First-principles data

Q: What does SevenNet-0+D3(BJ) (machine-learned potential) give for monoclinic SSe3Sn2 [C2/m, #12]?
A: The VRH shear modulus G is 14.62 GPa, the E_VRH is 38.71 GPa and the isotropic Poisson ratio (VRH) is 0.324.

Q: What does PBE+D3 give for rhombohedral S2SeZn3 [R3, #146]?
A: The hole conductivity effective mass (directional harmonic mean) is 0.372 m_e.

Task: estimate the r²SCAN result for orthorhombic Li3O4Ta [Pmn21, #31] (+1% uniaxial strain along [001], other dimensions held).
Answer: mean nearest-neighbour distance 1.895 Å, minimum first-shell distance around Li 1.956 Å and maximum first-shell bond length around lithium 2.060 Å

Task: estimate the GGA-PBEsol result for trigonal Mo5S4Se6 [P-3m1, #164].
Answer: electronic DOS in a window of about ±0.4 eV centered on the Fermi energy 0.431 states/eV per atom

Q: What does GGA-PBEsol give for monoclinic GePdPt3Si3 [Pm, #6]?
A: The heat of formation is -0.66 eV atom⁻¹.

Q: What does LDA (VWN) give for TiPdSi2 [Pmc21] (+1% biaxial strain in the (100) plane)?
A: The computed band gap is 0.00 eV.

Q: What does GGA-PBE give for monoclinic CdHf4Pd [C2/m, #12] (-2% uniaxial strain along [010])?
A: The mean atomic volume is 20.7 Å^3/atom.

Task: estimate the r²SCAN+D4 result for rhombohedral CuOSbSe [R3m, #160].
Answer: computed Eg^dir 1.188 eV